Ga dangling bond back-bonded to three As atoms near the Al₂O₃/In₀.₅Ga₀.₅As(110) interface, 1.2 Å into the In0.5Ga0.5As from interface 1, the upper (110) face of In0.5Ga0.5As against Al2O3, total charge +1, reaction: Ga-H → bare Ga + H in a nearby bond
functional: r²SCAN + harmonic transition-state theory
remark: one path at one site in one model; the bonds that change differ from those named; only H's modes are counted; no tunnelling; not checked against measurements
kinetic isotope effect on the reverse rate, hydrogen over deuterium (at 125 °C): 2.0
kinetic isotope effect on the reverse rate, hydrogen over deuterium (at 400 °C): 1.7

C_2O≡Si• near the interface of SiO₂ on 3C-SiC(001), 0.8 Å into the 3C-SiC from interface 1, total charge 0, reaction: Si• + H2O → Si-OH + H
functional: r²SCAN + harmonic transition-state theory
remark: one path at one site in one model; the bonds that change differ from those named; a higher saddle may be missing; more than one step, with one saddle converged; the products have a lower arrangement; only H's modes are counted; no tunnelling; not checked against measurements
kinetic isotope effect on the reverse rate, hydrogen over deuterium (at 125 °C): 1.4
kinetic isotope effect on the reverse rate, hydrogen over deuterium (at 400 °C): 1.4

Si dangling bond with mixed back-bonding (two O, one Si) near SiO₂-covered Si(111), 1.4 Å into the amorphous SiO2 from interface 1, total charge 0, reaction: Si• + H2O → Si-OH + H
functional: r²SCAN + harmonic transition-state theory
remark: one path at one site in one model; the bonds that change differ from those named; the released atom ends up bonded, not free; an end point may not be fully relaxed; only one step of a longer route, starting from an intermediate; only H's modes are counted; no tunnelling; not checked against measurements
kinetic isotope effect on the reverse rate, hydrogen over deuterium (at 125 °C): 2.8
kinetic isotope effect on the reverse rate, hydrogen over deuterium (at 400 °C): 1.9

SiO₂/Ge(001) interface with a nearby oxygen vacancy, 0.5 Å into the amorphous SiO2 from interface 1, total charge 0, reaction: Si-Ge + H2 → Si-H + H-Ge
functional: r²SCAN + harmonic transition-state theory
remark: one path at one site in one model; an end point may not be fully relaxed; may include a change elsewhere in the stack; more than one step, with one saddle converged; only H's modes are counted; no tunnelling; not checked against measurements
kinetic isotope effect on the reverse rate, hydrogen over deuterium (at 125 °C): 1.6
kinetic isotope effect on the reverse rate, hydrogen over deuterium (at 400 °C): 1.4